First-principles data

Calculations on GeIn2MgN4 (I-42m, no. 121) ((100)-plane biaxial strain: -1.5%, cell clamped out of plane) with DFT (r2SCAN) yield an elastic strain energy of 6.428 meV atom⁻¹ and an average in-plane stress (tensile positive) of -5.210 GPa.
With DFT (r2SCAN), we obtain for GaInN4Sc2 (P2/m, no. 10) a V/N of 11.3 A^3/atom.
With PET-MAD-S 1.6 (machine-learned potential), we obtain for PtTaTiW (F-43m, no. 216) a G_VRH of 85.25 GPa, an E_Hill of 224.7 GPa, an elastic stiffness c11 of 286.1 GPa, an elastic stiffness c12 of 165.2 GPa, an elastic stiffness c44 of 107.3 GPa and a ν (Hill average) of 0.318.
With DFT-PBEsol, we obtain for Cd4ZnSTe4 (R3m) (-1.5% biaxial strain in the (11-20) plane, other dimensions held) a computed bandgap energy of 0.32 eV.
Calculations on HfNb2N3 (P-6m2) with HSE12s yield a computed bandgap energy of 0.00 eV.
With DFT-PBEsol, we obtain for ordered In0.8Al0.2Sb (Imm2, no. 44) a G_VRH of 22.00 GPa, an E_Hill of 56.64 GPa, a ν (Hill average) of 0.287, a theoretical Vickers hardness (Hv, empirical model) of 3.322 GPa, a longitudinal acoustic velocity (polycrystalline average) of 3.682 km s⁻¹ and a transverse acoustic velocity vT in polycrystalline form of 2.012 km s⁻¹.
Calculations on ordered Zr0.25Ti0.75N (I4/mmm, no. 139) with DFT (r2SCAN) yield a formation energy from the elements of -1.89 eV/atom.
With GW (G0W0 from r2SCAN), we obtain for BaGaH5 (P21) a computed bandgap energy of 5.10 eV.
Calculations on AlNZr2 (R3m, no. 160) with DFT-PBEsol yield an electrical resistivity at 300 K of 25.3 μΩ·cm.
Calculations on Al2As2GaP (P3m1, no. 156) with DFT-PBEsol yield an elastic stiffness c13 of 38.83 GPa, an elastic stiffness c33 of 149.5 GPa, an elastic stiffness c44 of 37.70 GPa, a ν (Hill average) of 0.263, a theoretical Vickers hardness (Hv, empirical model) of 6.469 GPa and a longitudinal acoustic velocity (polycrystalline average) of 5.896 km s⁻¹.
With hybrid DFT (HSE06), we obtain for CaSiN2 (I-42d) a formation energy from the elements of -1.29 eV/atom.
With PET-OMat-S (machine-learned potential), we obtain for CuNiSiSr (P-6m2, no. 187) a formation energy from the elements of -0.39 eV/atom.